First-principles data

Q: What does TASK on r2SCAN geometries give for 3C-SiC (F-43m) with Sb on 6.25% of the C sites (3.0×10²¹ cm⁻³) (periodic array of neutral dopants, at the undoped r2SCAN lattice, no spin-orbit coupling) (remark: not checked against measurements)?
A: The dopant scattering strength for electrons 0.00 eV from the band edge at scattering vector 1.44 Å⁻¹, as rms matrix element times cell volume is 150 eV Å³.

Q: What does optB88-vdW//rev-vdW-DF2 give for CH3CH2NHCH3(a) → CH3NHCH2CH2(a) + H(a) on NiSi(111)-Ni/Si (remark: not checked against measurements)?
A: The reaction energy for separately adsorbed reactants and products is -0.49 eV.

Task: estimate the r2SCAN+rVV10 result for single-layer NbOBr2 with the NbOI2-type structure (relaxed from an initially polar configuration at a biaxial strain of +4%) (remark: not checked against measurements).
Answer: valence band maximum relative to the vacuum above (at X) -5.839 eV and energy of the conduction band bottom at Y with the top-side vacuum level set to zero -4.532 eV

Q: What does r²SCAN give for an extra N atom in amorphous TaN (in one cell, at the highest saddle of the easiest endless path, with nearby atoms Ta 1.95, Ta 2.06, Ta 2.09 Å away, without zero-point energy) (remark: not checked against measurements; exchange with the host's own atoms wasn't searched, and may be easier; for H in metallic glasses such barriers are mostly above the measured ones; a learned potential made the glass)?
A: The Ea,perm (per atom, vs. N2 gas) is 1.70 eV and the Ea,diff is 3.46 eV.

Task: estimate the rev-vdW-DF2 result for the reaction Co(acac)3(g) + 2 SiH2Cl2(g) → CoSi2(s) + 2 CH3CCH(g) + 3 CH2CO(g) + 3 CO(g) + 7/2 H2(g) + 4 HCl(g) (acac: acetylacetonate) (remark: this method missed its lab check, putting depositions too far uphill).
Answer: ΔEel for the reaction 14.93 eV, reaction free energy at 200 °C with each gas at 1 bar 4.38 eV, reaction free energy at 300 °C with each gas at 1 bar 2.50 eV and reaction free energy at 400 °C with each gas at 1 bar 0.62 eV

Task: estimate the BEEF-vdW on rescaled rev-vdW-DF2 geometries result for Mo in place of one Si atom in the top plane of the Si-terminated MnP-type RhSi(011) surface (crystal axes b, a, c in order of increasing length) (remark: the same calculation in rev-vdW-DF2 missed its lab check on pure metals; magnetic, but relaxed without spin).
Answer: Mo_Si defect formation energy with chemical potentials from solid Mo and solid Si 3.22 eV

Q: What does r2SCAN+rVV10 give for one He atom in H-free amorphous silicon oxycarbide with 9 at.% C (Si42C10O64 model) (at rest in the lowest-energy site of one cell, centered 3.03 Å from the nearest atom of the pristine glass, shortest contact He–O 3.03 Å) (remark: the glass is a bond-switching model)?
A: The highest harmonic frequency of the guest (host atoms fixed) is 110 cm-1 and the 2nd highest harmonic frequency of the guest (host atoms fixed) is 80 cm-1.

Task: estimate the ωB97M-V/SMD//B3LYP-D4 result for the first intermediate in the aqueous cleavage of the Nb-N bond of NbO(OH)2-NHNbO(OH)2 (a cluster model of the oxidised surface of a nitride of Nb) by HF2⁻ (3 further explicit waters, etchant at 1 mol/L, a path on which the metal first binds the new group; at this point: with the bond whole and a new group other than water on the metal).
Answer: Wiberg index of the scissile Nb–N bond to the leaving group 0.50, IAO charge on the central Nb atom 1.85 e, IAO atomic charge on the departing N atom -0.97 e and bond order (Wiberg) of the new Nb–F linkage 0.52

Q: What does r2SCAN+rVV10 give for the reaction O-[C5H13O2Si]* + HfCp(NMe2)3 → O-Hf(C5H5)(NMe2)2* + [C5H13O2Si]NMe2 (HfCp(NMe2)3 = (cyclopentadienyl)tris(dimethylamido)hafnium) at a full inhibitor layer of trimethoxy(propyl)silane (bound by Si(nPr)(OMe)3 + H* → SiC5H13O2* + CH4O; 2.8 per nm²) on amorphous SiO2 with 4.1 OH per nm² (1.45 nm² cell) (remark: not checked against measurements; from a constrained structure, not a true saddle; one patch of a glass that a learned potential made; the slab has a lower form)?
A: The apparent barrier (transition state vs. separated reactants) is 3.46 eV and the activation barrier from the adsorbed state is 4.15 eV.

Task: estimate the rev-vdW-DF2 result for the reaction Co(Me-amd)* + O* → Co(CH3NC(CH3)NCH2)* + OH* on Co(0001) (Me-amd: N,N'-dimethylacetamidinate) (remark: this method puts whole depositions too far uphill).
Answer: reaction energy for separately adsorbed reactants and products -0.02 eV

Q: What does r2SCAN+rVV10 give for OH adsorbed on hydroxylated rutile SnO2(110), with 4.7 terminal OH and 4.7 bridging OH per nm² (0.78 intact molecules per nm²) (remark: at best metastable, as a reacted form is lower in r2SCAN+rVV10)?
A: The deformation energy of the surface is 0.55 eV, the energy cost of distorting the adsorbate from its free geometry to its adsorbed geometry is 0.00 eV, the ΔE_int of the deformed adsorbate and slab is -1.08 eV, the adsorption energy contribution from nonlocal vdW correlation is -0.08 eV, the ΔZPE_ads is 0.12 eV and the highest harmonic vibrational frequency of the adsorbate is 3778 cm-1.

Q: What does rev-vdW-DF2//r2SCAN+rVV10 give for the reaction HF(g) → HF(surface, split or whole) on initially bare anatase TiO2(101), after adsorbing 1.7 HF per nm² (1.16 nm² cell) (remark: not checked against measurements)?
A: The average reaction energy from zero to this coverage is -1.13 eV and the mean reaction energy between 0.9 nm⁻² and this coverage is -1.22 eV.

Task: estimate the optB86b-vdW on r2SCAN geometries result for a Co substitutional on Al (CoAl) in TiAl3 (titanium trialuminide) [I4/mmm, #139] (most favorable crystallographically distinct site) (remark: not checked against measurements).
Answer: solution energy of Co relative to bulk Co and bulk Al 0.88 eV

Task: estimate the HSE06 ΔSCF on r2SCAN geometries result for an O atom (of a hydroxyl; neighbours Zn at 1.94 Å (which has 4 O), Zn at 2.08 Å (4 O), Zn at 2.12 Å (4 O); H at 0.967 Å; 0.97 Å from the defect) at interstitial H (charge +1; as a hydroxyl; nearest metals Zn at 2.4 Å, Zn at 2.6 Å, Zn at 2.6 Å, Zn at 2.6 Å and Zn at 2.7 Å) in gallium zinc oxide (amorphous, 1 Ga per 5 Zn) (remark: a learned potential made the glass; without the cell's charged background, about 0.2 eV higher per unit of positive charge).
Answer: ΔBE(O 1s) relative to the O mean in the defect-free film 1.90 eV

Task: estimate the ωB97M-V//r2SCAN+rVV10 with a CCSD(T) cluster correction result for the reaction O-H* + SiH3Cl → O-SiH3* + HCl on amorphous Si2N2O (1.7 NH2/nm², 3.4 OH/nm², 3.4 NH/nm²) (surface cell area 1.18 nm²) (remark: not checked against measurements; its edge-sharing tetrahedra may be unusually reactive; one patch of a glass that a learned potential made; the slab has a lower form).
Answer: final-state energy with products adsorbed, relative to reactants at infinite separation -0.39 eV, energy of the separated products relative to the separated reactants -0.32 eV and byproduct desorption energy, E_des 0.07 eV

Task: estimate the r2SCAN+rVV10 result for a surface Zn atom (bonded to 3 O, and to F of the adsorbate; 1.6 Å below the adsorbate-free surface's top heavy atom; one of 2 alike) beside reacted ClF3 (split into ClF2 (on In and O) and F (on Zn)) on bare a-InGaZnO4 surface (at a coverage of 0.86/nm²) (remark: one small patch, and a learned potential made the glass; other products may be lower).
Answer: smallest bonded Zn–O distance 1.95 Å, max. Zn-O bond distance 2.03 Å and surface–adsorbate Zn–F bond length 1.96 Å

Q: What does transition-state theory on ωB97M-V//r2SCAN+rVV10 give for the reaction Ru(tmm)(CO)3 → Ru(tmm)(CO)2* + CO (Ru(tmm)(CO)3 = tricarbonyl(trimethylenemethane)ruthenium) at a full inhibitor layer of CF3COOH (bound by CF3COOH + NH2* → C2O2F3* + NH3; 3.4 per nm²), less one molecule per cell, on amorphous Si3N4 with 4.3 NH2 and 4.3 NH per nm² (1.16 nm² cell, gas at 10 Pa) (remark: not checked against measurements; an unconfirmed saddle; its edge-sharing tetrahedra may be unusually reactive; one patch of a glass that a learned potential made; the slab has a lower form; with estimated vibrations)?
A: The log10 of the net turnover frequency in s⁻¹ at 150 °C, neglecting competing reactions is -11.8, the log10 of the net turnover frequency in s⁻¹ at 250 °C, neglecting competing reactions is -9.6 and the log10 of the net turnover frequency in s⁻¹ at 350 °C, neglecting competing reactions is -8.0.

Q: What does ωB97M-V//ωB97X-D3(BJ) give for I⁻ formation from gaseous CoOI by electron-induced ion-pair dissociation, leaving CoO⁺ (remark: not checked against measurements)?
A: The thermodynamic threshold (T = 0 K) is 8.40 eV.

Q: What does r2SCAN+rVV10 give for the reaction Si-H + HF → Si-F + H2 of one molecule with one Si-H bond in hydrogenated a-SiCN containing 21 atom % H (Si46N32C26H28 supercell) (at one 1.49 Å bond picked as typical, with the attacked Si bonded to H at 1.49, N at 1.81, C at 1.94 and C at 2.13 Å, and the leaving H to 1 Si, before the molecule comes) (remark: the glass is a bond-switching model)?
A: The Bader effective charge of the Si being attacked is 2.63 e and the Bader charge q(H) of the leaving atom is -0.67 e.

Q: What does harmonic transition-state theory on RPBE//rev-vdW-DF2 give for the reaction SiBrCH3* → CH3* + SiBr* on Si-terminated NbSi2(10-12)?
A: The log₁₀ of the forward rate constant kf (s⁻¹) at 200 °C is 0.7, the log₁₀ of the forward rate constant kf (s⁻¹) at 300 °C is 2.7, the log₁₀ of the forward rate constant kf (s⁻¹) at 400 °C is 4.2 and the common logarithm of the rate constant of the back reaction in s⁻¹ per site, at 300 °C and unit coverages is -0.5.

Q: What does ωB97X-D3(BJ) give for gaseous HfBr2 (name: hafnium dibromide)?
A: The Hf(center)–Br(ligand) distance is 2.464 Å and the bond angle ∠(Br–Hf–Br) is 180 degrees.

Q: What does PBE0-D3(BJ) on r2SCAN+rVV10 geometries give for one H2O molecule in amorphous-phase Zr2Al2O7 (lowest-energy site in one cell, centered 1.93 Å from the nearest atom of the pristine glass, shortest contact H–O 1.76 Å) (remark: not checked against measurements; a learned potential made the glass; for the intact gas, which may also react with the glass)?
A: The energy of solution from the gas phase (negative if energetically favourable) is 0.04 eV.

Q: What does B2GP-PLYP-D3(BJ)//ωB97X-D3(BJ) give for the gas-phase dissociative electron attachment e⁻ + c-C4H2F4 → C4HF4⁻ (SMILES FC1(F)[C]=CC1(F)F) + H (parent molecule: 3,3,4,4-tetrafluorocyclobutene) (remark: not checked against measurements)?
A: The thermodynamic threshold (T = 0 K) is 2.29 eV.

Q: What does B2GP-PLYP-D3(BJ)//ωB97X-D3(BJ) give for F⁻ formation from gaseous TiF4 by electron-induced ion-pair dissociation, leaving TiF3⁺ (remark: not checked against measurements)?
A: The thermodynamic threshold (T = 0 K) is 11.71 eV.

Q: What does r²SCAN give for interstitial Al in a-SiCN:H with 39 at.% H (q = +1, ensemble mean over amorphous models, lowest-energy site in each) (remark: this method missed its lab check; the glass is a bond-switching model)?
A: The dNN of Al is 1.63 Å.

Task: estimate the rev-vdW-DF2 result for Co(CH2CHCH2)(CO)* dissociation into Co(CO)* and CH2CHCH2* on the Co/Si-terminated CoSi(100) surface (remark: this method puts whole depositions too far uphill).
Answer: reaction energy for separately adsorbed reactants and products 0.38 eV

Q: What does r²SCAN give for C interstitial at the (0001) I2 stacking fault in Os (osmium) [P6_3/mmc, #194] (remark: not checked against measurements)?
A: The segregation energy for the most stable site in the planar fault, with negative values meaning binding is -1.998 eV.

Q: What does HSE06 give for a Ta substitutional on Hf (TaHf) in HfZrO4 (HZO) [Pc, #7] (ordered alloy, lowest-energy configuration for each charge state) (remark: the supercell may bias an open shell's anisotropy; not checked against measurements)?
A: The ε(0/-1) − E_VBM at ΔV/V = -1.5% (hydrostatic) is 5.157 eV, the ε(0/-1) − E_VBM at ΔV/V = +1.5% (hydrostatic) is 5.051 eV, the defect level E(0/-1) − Ev, (001) biaxial strain of -2% is 5.192 eV, the defect level E(0/-1) − Ev, (001) biaxial strain of +2% is 5.038 eV, the CTL (0/-1) referenced to the valence band edge at -1% strain, uniaxial loading along [100] is 5.085 eV and the CTL (0/-1) referenced to the valence band edge at +1% strain, uniaxial loading along [100] is 5.112 eV.

Task: estimate the r²SCAN result for the Al–O complex (AlGa–ON) in α-gallium nitride (defect charge of +1).
Answer: average Bader charge of 2 Ga atoms 3.7 Å from the defect center 1.62 e, average Bader charge of 2 N atoms 3.8 Å from the defect center -1.61 e, average Bader charge of 2 Ga atoms 4.0 Å from the defect center 1.62 e and average Bader charge of 2 N atoms 4.1 Å from the defect center -1.61 e

Task: estimate the r2SCAN+rVV10 result for the etch step (*Ge)(*GeH)(*Si)Si(OH) + HF(g) → (*Ge)(*GeH)SiF(OH) + *SiH (HF breaking the Si-Si back bond) on OH/H-terminated Si0.5Ge0.5(100) (OH on Si and H on Ge in each dimer, alternating sides of the row) (target Si bound before the step to O at 1.66 Å, another Si at 2.36 Å and two Ge neighbours at 2.40 and 2.47 Å, 2.36 Å bond severed, in-plane cell area 1.22 nm²) (remark: its k-points omit Γ, so the gap may be too wide; one random arrangement of the alloy).
Answer: calculated electronic band gap of the thin slab prior to the step, with surface states included 1.49 eV, calculated HOMO–LUMO gap of the thin slab at the transition state, including surface states 1.57 eV and calculated E_gap (thin slab, incl. surface states, products adsorbed) 1.67 eV

Q: What does LDA give for polar orthorhombic (Pca21) HfO2 with Mo on 6.25% of the cation sites and compensating vacancies on 3.12% of the cation sites (stress-free, one quasi-random Hf29Mo2O64 cell) (remark: not checked against measurements)?
A: The lattice parameter a is 5.183 Å, the lattice constant b is 4.957 Å and the cell length c is 4.985 Å.

Q: What does ωB97X-D3(BJ) give for gaseous CF3CH=CHF⁺ (doublet, cation of: (E)-1,3,3,3-tetrafluoropropene)?
A: The least positive Hirshfeld partial charge among the fluorine atoms is -0.02 e, the most positive fluorine Hirshfeld atomic charge is 0.11 e, the minimum Hirshfeld charge on a single CH group is 0.27 e, the maximum Hirshfeld group charge q_max(CH) is 0.43 e, the Hirshfeld charge of the C atom with no attached H is 0.25 e and the min. Hirshfeld spin on one F atom is 0.02.